silver titanium nitride Ag2TiN2 in P-3m1 by r2SCAN => calculated band gap 0.00 eV
Ta4W3Ru in C2/m by MS-B86bl => calculated band gap 0.00 eV
lead cadmium sulfide Pb4CdS5 in I4 by PBEsol => calculated band gap 0.76 eV
intermetallic Ti4AuTl3 in P4/mmm by HISS+SOC => calculated band gap 0.00 eV
ZrPtAl in P-62m, -1% uniaxial strain along [1-100] by MS-B86bl => calculated band gap 0.00 eV
potassium sodium thallium chloride KNaTl2Cl8 in I-4 by PBEsol => calculated band gap 2.14 eV
C18H10Br2N2 in P2_1/c by HSE06+D3 => calculated band gap 2.91 eV
tantalum tungsten germanide Ta2WGe2 in P4/mbm, ε_biax = +3% in the (001) plane by r2SCAN => calculated band gap 0.00 eV